| formula | symmetry | case | theory | electron affinity [eV] |
|---|---|---|---|---|
| SrAu2SiTe4 | I222 | (010) surface, ending in AuTe2 over SrSi, from the bulk band edges | r2SCAN+rVV10 | 4.54 |
| SnGeTe2 | #62 | (100) facet, half a plane of Te termination above Ge, Sn, half a plane of Te, 2 Te, Sn, Ge, Ge, Sn, 2 Te and 2 Te, from the bulk band edges | HSE | 4.31 |
| FeC6H2O4N2·2H2O | #2 | (010) facet, H termination above O, H and O, from the bulk band edges | HSE | 4.24 |
| BiCuSe2 | #62 | (001) facet, Se termination above Cu, from the bulk band edges | r2SCAN+rVV10 | 4.69 |